GGA-PBEsol gives α-PbO2-type TiO₂(100) (9.1 Å film) a surface energy of 1.30 J/m2. As measured, TiO2 (rutile, P42/mnm) has a mean surface energy of 2.2 J/m² (surface enthalpy). GGA-PBEsol gives CsCNS(100) (Pnma, no. 62) (4.0 Å film) a surface energy of 0.10 J/m2. GGA-PBEsol gives ordered Sn₀.₅Ge₀.₅O₂(010) (P2₁/c, no. 14) (7.4 Å film) a surface energy of 1.55 J/m2. MEAM (force field) predicts that CaMg(100) (Cmmm, no. 65) (7.8 Å film) has a surface energy of 0.63 J/m2. r²SCAN predicts that a (10-10) slab of lithium-intercalated graphite (LiC₆) (3.7 Å film) (remark: doubtful: it includes the strain energy of another functional's geometry) has a surface energy of 3.82 J/m2. PBE+D3 predicts that CdHgSSe(11-20) (R3m, no. 160) (8.6 Å film) (remark: doubtful: it includes the strain energy of another functional's geometry) has a surface energy of 0.39 J/m2. WC gives 6H-ZnS(10-10) (P6₃mc, no. 186) (10.9 Å film) (remark: doubtful: it includes the strain energy of another functional's geometry) a surface energy of 0.85 J/m2. WC gives TiSiC₂(11-20) (P3m1, no. 156) (6.4 Å film) (remark: doubtful: it includes the strain energy of another functional's geometry) a surface energy of 2.22 J/m2. PET-OMat-S (machine-learned potential) gives the (010) surface of GeCSi6 (Cm) (3.7 Å film) a surface energy of 0.99 J/m2. LDA predicts that PdPt(100) (P4/nmm, no. 129) (6.9 Å film) has a surface energy of 2.33 J/m2. GGA-PBEsol predicts that LiCu₂Cd(10-10) (P6₃/mmc, no. 194) (3.7 Å film) has a surface energy of 1.34 J/m2. r²SCAN predicts that face-centered cubic Au(111) (14.1 Å film) (remark: doubtful: it includes the strain energy of another functional's geometry) has a surface energy of 0.81 J/m2. In the lab, Au (Fm-3m) shows a mean surface energy of 1.41 J/m² (near melting point). PET-OMat-S+D3(BJ) (machine-learned potential) predicts that the (11-20) surface of GaAlNP (P3m1) (5.3 Å film) has a surface energy of 0.93 J/m2. PET-MAD-S 1.6 (machine-learned potential) predicts that zincblende BP(110) (F-43m, no. 216) (6.4 Å film) has a surface energy of 2.11 J/m2. PET-MAD-S 1.6 (machine-learned potential) gives the (11-20) surface of LiSbTe2 (P-3m1) (8.5 Å film) a surface energy of 0.31 J/m2. MACE-MPA-0 (machine-learned potential) gives NiAg₂Al₅(110) (Pmm2, no. 25) (4.7 Å film) a surface energy of 0.67 J/m2. r²SCAN predicts that CaB₆(110) (Pm-3m, no. 221) (14.6 Å film) has a surface energy of 3.13 J/m2. vdW-DF-C09 predicts that C40 NbSi₂(0001) (11.0 Å film) (remark: doubtful: it includes the strain energy of another functional's geometry) has a surface energy of 2.75 J/m2. MACE-MPA-0 (machine-learned potential) predicts that the (11-20) surface of GaAlB2N4 (P3m1) (4.3 Å film) has a surface energy of 0.90 J/m2. PET-OMAD-S+D3(BJ) (machine-learned potential) gives wurtzite GaN(10-10) (P6₃mc, no. 186) (5.5 Å film) a surface energy of 2.01 J/m2. PW91 gives W₆Mo(11-20) (R-3, no. 148) (11.9 Å film) (remark: doubtful: it includes the strain energy of another functional's geometry) a surface energy of 3.67 J/m2. PET-OMat-S (machine-learned potential) predicts that TiVCo₂Si₂(010) (P2₁/m, no. 11) (7.3 Å film) has a surface energy of 2.64 J/m2. GGA-PBEsol predicts that Lu₂Pd₂In(100) (P4/mbm, no. 127) (3.8 Å film) has a surface energy of 1.45 J/m2. GGA-PBE predicts that ZrTiN₂O(010) (Cc, no. 9) (8.1 Å film) has a surface energy of 1.18 J/m2. GGA-PBE gives MoReS₂Te₂(110) (Imm2, no. 44) (5.1 Å film) a surface energy of 0.45 J/m2. SevenNet-l3i5+D3(BJ) (machine-learned potential) gives LaCuOSe(100) (P4/nmm, no. 129) (6.0 Å film) a surface energy of 1.06 J/m2. GGA-PBEsol predicts that a (100) slab of emplectite (CuBiS₂) (6.2 Å film) has a surface energy of 0.26 J/m2. LDA gives Mo₃InSe₃(0001) (P6₃/m, no. 176) (4.5 Å film) a surface energy of 1.07 J/m2. MACE-MPA-0 (machine-learned potential) predicts that ordered GaP₀.₅Sb₀.₅(11-20) (P3m1, no. 156) (6.2 Å film) has a surface energy of 0.39 J/m2. MS2 gives the (100) surface of LiAg3Cl4 (C2/m) (12.8 Å film) (remark: doubtful: it includes the strain energy of another functional's geometry) a surface energy of 0.24 J/m2. SCAN gives rocksalt KF(001) (21.2 Å film) (remark: doubtful: it includes the strain energy of another functional's geometry) a surface energy of 0.24 J/m2. r²SCAN predicts that the (110) surface of SnSiO4 (C2221) (10.2 Å film) has a surface energy of 0.55 J/m2.